We ran MVS on tetragonal AuBSe2 (space group I-42d, #122) and found that its computed energy gap is 1.9 eV.
When monoclinic NiPtTe10 (space group C2/m, #12) ((001)-plane biaxial strain: +2%) is calculated with r²SCAN, the volume is 30 A^3/atom.
When tetragonal Ba3ZnP2O (space group P4/mmm, #123) is calculated with r²SCAN, the enthalpy of formation is -1.4 eV per atom.
We ran GGA-PBEsol on triclinic Y6PbGe3Si4 (space group P1, #1) (-4.5% (001) biaxial strain, out-of-plane dimension fixed) and found that its DOS near EF (about ±0.4 eV) is 0.395 states/eV per atom, its E_strained − E_unstrained is 68.38 meV per atom and its mean in-plane stress (negative in compression) is -12.70 GPa.
We ran PBEsol+DMFT on rhombohedral TlCrF6 (space group R-3, #148) ((0001)-plane biaxial strain: +0.75%) and found that its computed energy gap is 2.7 eV.
We ran HSE on trigonal ScAgMo2O8 (space group P-3m1, #164) (remark: doubtful) and found that its effective mass of electrons is 1.32 mₑ.
We ran AM05 on monoclinic Si2GeC3 (space group Cm, #8) (ordered, space group Cm, 50% unlike pairs) (remark: doubtful: it includes the strain energy of another functional's geometry) and found that its enthalpy of formation is 0.0 eV per atom.
When orthorhombic Sc5In3 (space group Cmmm, #65) is calculated with TM (remark: doubtful: it includes the strain energy of another functional's geometry), the enthalpy of formation is -0.4 eV per atom.
When cubic Sn3ZnS4 (space group Pm-3m, #221) is calculated with DFT-LDA, the computed energy gap is 0.0 eV.
When Mn4FePtNi4 (space group P4/m) is calculated with DFT-LDA, the volume is 12 A^3/atom.
When trigonal Co7Ni2 (space group P-31m, #162) is calculated with MACE-MPA-0 (machine-learned potential), the enthalpy of formation is 0.0 eV per atom.
When tetragonal CsKH2Cl4 (space group I422, #97) (with the lattice vectors of CsKH2Br4) is calculated with HSE (remark: doubtful), the hole effective mass mh* harmonically averaged over directions is 2.418 mₑ.